DFT results

atomic Ni adsorbed on Ni/Si-terminated NiSi(111), periodic surface cell of 1.16 square nanometres by RPBE//rev-vdW-DF2 (remark: not checked against measurements; the surface itself rearranges; at best metastable in rev-vdW-DF2; may be far too high, as forms that rebuild the surface were set aside) => ΔE$_{f}$ per adsorbate at 18.1 nm^-2 vs. Ni(s), mean -0.06 eV, ΔE$_{f}$ per adsorbate at 23.3 nm^-2 vs. Ni(s), mean 0.01 eV